Simulation summary

| Formula | Symmetry | Case | Method | Result |
|---|---|---|---|---|
| ZrMo₂B₄ | Immm | - | r²SCAN | lattice parameter a 3.130 Å; length of lattice vector b 3.291 Å; lattice constant c 13.93 Å; volumetric mass density 7.552 g/cm3; nearest-neighbor distance averaged over all atoms 2.063 Å; minimum interatomic distance 1.826 Å |
| wurtz-kesterite Ag₂ZnSiS₄ | - | magnesium substitutional on silver (site 1 of 2), 1 of 8 replaced | r²SCAN | lattice parameter a 6.433 Å; length of lattice vector b 6.583 Å; lattice constant c 10.20 Å; ⟨d_NN⟩ (dopant site, 4-fold coordination) 2.495 Å; volumetric strain based on volume per atom 1.032 % |
| titanite-type CaGe₂O₅ | C2/c | silicon substitutional on germanium (6-fold site), 1 of 8 replaced | r²SCAN | lattice parameter a 6.524 Å; length of lattice vector b 8.732 Å; lattice constant c 6.835 Å; ⟨d_NN⟩ (dopant site, 6-fold coordination) 1.807 Å; volumetric strain based on volume per atom -1.851 % |
| MnPt₇Ge₂Bi₂ | I4/mmm | - | r²SCAN | lattice parameter a 3.931 Å; lattice constant c 30.30 Å |
| HfTiC2 | - | (100) film, about 10 Å thick ({110} on the underlying cubic axes) | GGA-PBEsol | lattice parameter a 4.487 Å; length of lattice vector b 6.307 Å; nearest-neighbor distance averaged over all atoms 2.099 Å; distance between the outermost atomic planes 7.797 Å |
| wurtzite-stannite Cu₂HgSiSe₄ | - | iron substitutional on copper, 1 of 8 replaced | r²SCAN | lattice parameter a 8.060 Å; length of lattice vector b 6.821 Å; lattice constant c 6.597 Å; ⟨d_NN⟩ (dopant site, 4-fold coordination) 2.438 Å; volumetric strain based on volume per atom 0.632 % |
| ZrGeSSe3 | Cmc21 | Ta substituting for Zr, 1 in 6 | r2SCAN+D3(BJ) | lattice parameter a 3.668 Å; length of lattice vector b 14.87 Å; lattice constant c 10.41 Å; ⟨d_NN⟩ (dopant site, 8-fold coordination) 2.674 Å; volumetric strain based on volume per atom -1.086 % |
| Sc₂Rh₅CuB₂ | P4/mbm | carbon substitutional on boron, 1 of 8 replaced | r²SCAN | lattice parameter a 9.200 Å; lattice constant c 3.052 Å; ⟨d_NN⟩ (dopant site, 6-fold coordination) 2.164 Å; volumetric strain based on volume per atom -0.194 % |